Calculated properties

Calculations on V2O5 in C2/m (temperature: 300) with Boltzmann equation in PET-MAD, on a structure that the potential relaxed and DFT didn't yield an off-diagonal fraction κOD/κL at 300 K (phonon Boltzmann transport, MLFF) of 7.46 %, a relative weight of the four-phonon channel in the scattering of phonons that carry heat, from MLIP-based Boltzmann transport at 300 K of 15.8 %, a MFP below which phonons contribute 50% of κ_lat at 300 K (ML potential, BTE) of 12.9 nm, a lattice thermal conductivity κa at 300 K (Boltzmann transport, ML potential) of 4.24 W/(m K), a κph,b (300 K, MLIP + BTE) of 8.05 W/(m K) and a lattice contribution to the c-axis thermal conductivity at 300 K from Boltzmann transport theory with a machine learning potential (MLP) of 1.86 W/(m K). Experiment gives V2O5 (Pmmn) a thermal conductivity of 4.4 W/(m K) (298 K).